First-principles data

Task: estimate the DFT (LDA) result for rutile TiO2 codoped with 1 P_Ti and 1 N_O per 16 f.u. (lowest arrangement found, stress-free, space group Cm, the ideal rutile cell's axes a ≤ b) (remark: not checked against measurements; the rutile cell is partly reconstructed; the rutile cell can't hold a distortion that may lower it; undoped rutile TiO2 comes out much too soft; includes local shifts around the defects).
Answer: average a-axis polar displacement of titanium atoms 0.010 Å, polar displacement parallel to b averaged over titanium sites 0.040 Å and mean polar displacement Δ_Ti along c 0.000 Å

Task: estimate the r2SCAN+rVV10 result for TiO2 (anatase, 16 f.u.) with Ti partially replaced by 3 P and 1 Li (lowest arrangement found, stress-free, space group P1, the ideal anatase cell's axes a ≤ b) (remark: not checked against measurements; includes local shifts around the defects).
Answer: average a-axis polar displacement of titanium atoms 0.022 Å, polar displacement parallel to b averaged over titanium sites 0.008 Å, mean polar displacement Δ_Ti along c 0.042 Å and ionic polarization P_ion (nominal charges) 9.5 μC/cm²

Q: What does DFT-PBEsol give for anatase TiO2 co-doped with 1 Gd substituting for Ti and 1 interstitial H per 16 formula units (lowest arrangement found, stress-free, space group Pm, the ideal anatase cell's axes a ≤ b) (remark: not checked against measurements; functionals disagree on whether it's polar; includes local shifts around the defects)?
A: The average a-axis polar displacement of titanium atoms is 0.000 Å, the polar displacement parallel to b averaged over titanium sites is 0.004 Å, the mean polar displacement Δ_Ti along c is 0.004 Å and the ionic polarization P_ion (nominal charges) is 0.8 μC/cm².